DFT results

Calculations on H2* on NH-precovered Ru(0001), 9.8 NH nm⁻² (slab cell with a surface area of 1.02 nm²) with optB88-vdW//rev-vdW-DF2 (remark: the same calculation in rev-vdW-DF2 missed its lab check on clean surfaces) yield an E_ads (negative if bound) of -0.12 eV.
With rev-vdW-DF2, we obtain for Zn(C2H5)2 on Rh(111) with 2.5 Me-amd nm⁻² preadsorbed (1.57 nm² cell, Me-amd: N,N'-dimethylacetamidinate) (remark: this method missed its lab check on clean surfaces; it may split as it lands) an E_ads (negative if bound) of -0.87 eV.
With rev-vdW-DF2, we obtain for Si3H8 adsorbed on (111)-oriented, Ni/Si-terminated NiSi after prior adsorption of 6.9 Cl atoms per nm² (slab cell with a surface area of 1.16 nm²) (remark: this method missed its lab check on clean surfaces; an adsorbed state may be short-lived) an E_ads (negative if bound) of -0.56 eV.
With ωB97M-V//r2SCAN+rVV10, we obtain for SiMe3(NMe2) adsorbed on bare tetragonal SrTiO3(001), SrO-ended (coverage 0.83 per nm², intact) (remark: not checked against measurements; the real surface's reconstruction is left out) an adsorption energy E_ads (negative = exothermic) of -1.09 eV.
With rev-vdW-DF2//r2SCAN+rVV10, we obtain for MoF6/aminated m-HfO2(001) (3.8 μ-NH2 and 3.8 μ-OH per nm²) (adsorbed without dissociation, 0.95/nm²) (remark: not checked against measurements; the surface is metastable, as it has a lower form; at best metastable, as a reacted form is lower in r2SCAN+rVV10) an adsorption energy E_ads (negative = exothermic) of -0.88 eV.
With r2SCAN+rVV10, we obtain for CF2 on GaN(10-10) (F on every top Ga, H on every top N, one each) (adsorbed without dissociation, 1.01/nm²) (remark: not checked against measurements; at best metastable, as a reacted form is lower in r2SCAN+rVV10; a bond of the surface opens) an adsorption energy E_ads (negative = exothermic) of -1.12 eV.
Calculations on CF3CHCHC(CF3)O adsorbed on Al/Cu-terminated θ-CuAl2(101) with r2SCAN+rVV10//rev-vdW-DF2 (remark: the same calculation in rev-vdW-DF2 missed its lab check; the surface itself rearranges) yield an E_ads (negative if bound) of -2.52 eV and a formation energy relative to H2O(g), CH4(g), HF(g) and H2(g) of 7.85 eV.
With vdW-DF2, we obtain for SiMe3(NMe2) adsorbed on bare Ag(111) (coverage 0.87 per nm², intact) (remark: the same calculation in r2SCAN+rVV10 missed its lab check) an adsorption energy E_ads (negative = exothermic) of -0.57 eV.
With r2SCAN+rVV10//rev-vdW-DF2, we obtain for Al(CH3CH(CH2)CH3)F2 adsorbed on Al-terminated NiAl(100) (remark: the same calculation in rev-vdW-DF2 missed its lab check) an E_ads (negative if bound) of -3.00 eV and a formation energy (reference phases: Al(s), CH4(g), HF(g), H2(g)) of -2.84 eV.
With r2SCAN+rVV10//rev-vdW-DF2, we obtain for SiH2Cl2 adsorbed on CsCl-type RuSi(110), Ru/Si termination, Si precoverage 14.4 nm⁻² (slab cell with a surface area of 0.97 nm²) (remark: the same calculation in rev-vdW-DF2 missed its lab check on clean surfaces) an E_ads (negative if bound) of -0.38 eV.
Calculations on Ir(hfac)(CO)2 adsorbed on Ir(211) precovered with 2.2 Si per nm² (1.82 nm² cell, hfac: hexafluoroacetylacetonate) with r2SCAN+rVV10//rev-vdW-DF2 (remark: the same calculation in rev-vdW-DF2 missed its lab check on clean surfaces) yield an E_ads (negative if bound) of -4.17 eV.
Calculations on Co(tmeda)Cl2 adsorbed on Si-terminated CoSi2(111) precovered with 2.7 N(CH3)2 per nm² (1.49 nm² cell, tmeda: tetramethylethylenediamine) with rev-vdW-DF2 (remark: this method missed its lab check on clean surfaces; a bond is so stretched that an adsorbate may be little more than its pieces; includes a transfer of charge that depends on the cell, and is probably overstated) yield an E_ads (negative if bound) of -1.75 eV.
With ωB97M-V//r2SCAN+rVV10, we obtain for SiH2I2 adsorbed on hydroxylated β-Ga2O3(010) with 5.8 terminal OH and 5.8 bridging OH per nm² (adsorbed without dissociation, 0.73/nm²) (remark: not checked against measurements; at best metastable, as a reacted form is lower in r2SCAN+rVV10) an adsorption energy E_ads (negative = exothermic) of -0.73 eV.
Calculations on CH3CH2I adsorbed on Mo(110) precovered with 5.3 Br per nm² (1.12 nm² cell) with optB88-vdW//rev-vdW-DF2 (remark: the same calculation in rev-vdW-DF2 missed its lab check on clean surfaces) yield an E_ads (negative if bound) of -0.88 eV and an adsorption energy relative to that on the clean surface (positive = destabilized) of 0.53 eV.
With rev-vdW-DF2, we obtain for NiCp(NO) adsorbed on Ni-terminated δ-Ni2Si(100) (axes b < a < c) precovered with 13.4 Si per nm² (slab cell with a surface area of 1.05 nm²) (remark: this method missed its lab check on clean surfaces; an adsorbed state may be short-lived) an E_ads (negative if bound) of -2.79 eV.
Calculations on SiH2I2 adsorbed on Si-terminated C54-TiSi2(111) precovered with 3.9 (Cp) per nm² (slab cell with a surface area of 1.82 nm²) with rev-vdW-DF2 (remark: this method missed its lab check on clean surfaces; an adsorbed state may be short-lived; it may split as it lands; the layer has a lower arrangement that the search missed) yield an E_ads (negative if bound) of -0.48 eV.
Calculations on pyridine adsorbed on hydroxylated monoclinic ZrO2(001), with 7.5 bridging OH per nm² (adsorbed without dissociation, 0.93/nm²) with rev-vdW-DF2//r2SCAN+rVV10 (remark: not checked against measurements) yield an adsorption energy E_ads (negative = exothermic) of -0.91 eV.
Calculations on GaMe3 adsorbed on diamond(111), with one H on each top C atom (adsorbed without dissociation, 1.14/nm²) with RPBE-D3//r2SCAN+rVV10 (remark: not checked against measurements) yield an adsorption energy E_ads (negative = exothermic) of -0.43 eV.
Calculations on WCl6* on Si-terminated tetragonal WSi2(112) with Cl* preadsorbed at 6.4 nm⁻² (slab cell with a surface area of 1.24 nm²) with optB88-vdW//rev-vdW-DF2 (remark: the same calculation in rev-vdW-DF2 missed its lab check on clean surfaces; the surface itself rearranges; it may split as it lands; a ligand has nearly left the adsorbed molecule; the layer has a lower arrangement that the search missed; may include a further rebuilding of the surface) yield an E_ads (negative if bound) of -0.90 eV.
With ωB97M-V//r2SCAN+rVV10, we obtain for acetylacetone (enol) adsorbed on α-quartz SiO2(10-10) with 7.6 vicinal silanols per nm² (coverage 0.76 per nm², intact) (remark: the same calculation in r2SCAN+rVV10 missed its lab check) an adsorption energy E_ads (negative = exothermic) of -0.83 eV.
With RPBE//rev-vdW-DF2, we obtain for atomic Cl coadsorbed with a pre-existing C adlayer (8.9 atoms nm⁻²) on Si-terminated Mo3Si(110) (slab cell with a surface area of 1.35 nm²) (remark: the same calculation in rev-vdW-DF2 missed its lab check on clean surfaces; the surface itself rearranges; may include a further rebuilding of the surface) an E_ads (negative if bound) of -3.39 eV and an adsorption energy relative to that on the clean surface (positive = destabilized) of -0.52 eV.
Calculations on SiMe3Cl adsorbed on Cu(100), with half a layer of Cl in fourfold hollows (c(2×2)) (adsorbed without dissociation, 0.99/nm²) with rev-vdW-DF2 (remark: not checked against measurements) yield an adsorption energy E_ads (negative = exothermic) of -0.33 eV.
With r2SCAN+rVV10, we obtain for Si(100)-(2×1) with one Br on each dimer atom and adsorbed SiH2Cl2 (adsorbed without dissociation, 0.85/nm²) (remark: not checked against measurements) an adsorption energy E_ads (negative = exothermic) of -0.27 eV.
Calculations on MoOCl4* on Si-terminated tetragonal MoSi2(112) with Cl* preadsorbed at 6.5 nm⁻² (slab cell with a surface area of 1.24 nm²) with rev-vdW-DF2 (remark: this method missed its lab check on clean surfaces; the surface itself rearranges; the layer rearranges into a higher form than its reference, and a lower one may exist; an adsorbed state may be short-lived; may include a further rebuilding of the surface) yield an E_ads (negative if bound) of -1.13 eV.
With RPBE//rev-vdW-DF2, we obtain for CH3CCH adsorbed on Si/Ti-terminated Ti5Si3(0001) (remark: the same calculation in rev-vdW-DF2 missed its lab check; the program warned about an electronic state) an E_ads (negative if bound) of -3.19 eV and a formation energy w.r.t. CH4(g) + H2(g) of 1.78 eV.
With r2SCAN+rVV10//rev-vdW-DF2, we obtain for CH2CNH adsorbed on Al/Ru-terminated RuAl(110) (remark: the same calculation in rev-vdW-DF2 missed its lab check; the slab's lower magnetic state isn't used) an E_ads (negative if bound) of -2.86 eV and a formation energy relative to CH4(g), NH3(g) and H2(g) of 1.92 eV.
With RPBE-D3//r2SCAN+rVV10, we obtain for AlEt3 adsorbed on hydroxylated wurtzite ZnO(0001), with 5.6 bridging OH per nm² (adsorbed without dissociation, 0.92/nm²) (remark: not checked against measurements; the slab has an unscreened polarization field; counts from the monomer, though the vapour can be largely dimers; at best metastable, as a reacted form is lower in r2SCAN+rVV10; a bond of the surface opens) an adsorption energy E_ads (negative = exothermic) of -2.60 eV.
With r2SCAN+rVV10, we obtain for W(NtBu)2(NMe2)2 adsorbed on bare GaAs(110) (adsorbed without dissociation, 0.55/nm²) (remark: this method missed its lab check) an adsorption energy E_ads (negative = exothermic) of -1.46 eV.
With RPBE-D3//r2SCAN+rVV10, we obtain for HCOOH on the (111) face of fluorinated bixbyite Y2O3 with 3.1 bridging F/nm² (adsorbed without dissociation, 0.52/nm²) (remark: not checked against measurements; at best metastable, as a reacted form is lower in r2SCAN+rVV10) an adsorption energy E_ads (negative = exothermic) of -0.76 eV.
With rev-vdW-DF2, we obtain for AlH(CH3)2/Al3Sc(111) (Al/Sc termination, acac precoverage 2.5 × 10¹⁴ cm⁻²) (2.03 nm² cell, acac: acetylacetonate) (remark: this method missed its lab check on clean surfaces) an E_ads (negative if bound) of -1.37 eV.
Calculations on SiHF3 adsorbed on a Si-terminated ZrSi2(021) slab (axes c < a < b) with optB88-vdW//rev-vdW-DF2 (remark: the same calculation in rev-vdW-DF2 missed its lab check) yield an E_ads (negative if bound) of -0.28 eV and a formation energy relative to HF(g), SiH4(g) and H2(g) of -4.35 eV.
With RPBE//rev-vdW-DF2, we obtain for CH3 adsorbed on Al-terminated Al3Ta(110) precovered with 17.9 Ta per nm² (1.4 nm² cell) (remark: the same calculation in rev-vdW-DF2 missed its lab check on clean surfaces) an E_ads (negative if bound) of -2.67 eV and an adsorption energy relative to that on the clean surface (positive = destabilized) of -0.88 eV.